Simulation summary

crystal; space group; system; method; remark; result
triclinic Ag2Cu(NO3)4; P-1; -; r2SCAN; -; "mean Bader charge (Ag) 0.81 e; mean Bader charge (Cu) 1.25 e; mean Bader charge (N) 0.90 e; mean Bader charge (O) -0.54 e"
monoclinic Zr2Te3; C2/c; -; r2SCAN+rVV10; -; "mean Bader charge (Zr) 1.61 e; mean Bader charge (Te) -1.07 e"
triclinic RaFe2(P2O7)2; P-1; -; HSE06; -; sizes of the largest moments within atomic spheres (Fe) 4.10 μB
tetragonal MgRu2Ge2; P4/mbm; -; r2SCAN; metallic, and in good metals electrons carry most of the heat; "bulk over shear modulus 3.10; longitudinal sound speed 5.50 km/s; transverse sound speed 2.61 km/s; mean sound speed 2.94 km/s; Debye temperature 356 K; minimum lattice thermal conductivity 0.99 W/(m K)"
Eu2Zn(BO3)2; C2/m; 151Eu Mössbauer spectrum; r2SCAN; -; "isomer shift against EuF3 (Eu) -13.7 mm/s; quadrupole coupling (Eu) 10.49 mm/s; field gradient Vzz (Eu) 8.35 ×10²¹ V/m²; field gradient's asymmetry (Eu) 0.33"
monoclinic ZnTeO3 (zinc tellurite); P2_1/c; -; r2SCAN; -; "electrons per atom (filled shells, Zn 3d) 9.9; band centre from the valence band top (filled shells, Zn 3d) -4.70 eV; electrons per atom (filled shells, Te 5s) 1.4; band centre from the valence band top (filled shells, Te 5s) -8.13 eV; electrons per atom (filled shells, Te 5p) 1.9; band centre from the valence band top (filled shells, Te 5p) -4.31 eV"
orthorhombic TlAc3Se2; Immm; -; r2SCAN+rVV10; -; states at Fermi level with spin-orbit coupling 0.28 per eV per atom
monoclinic CrCl2F4; C2/m; -; r2SCAN+rVV10; -; "quadrupole coupling size (Cl) 95.0 MHz; highest NQR line (Cl) 49.5 MHz"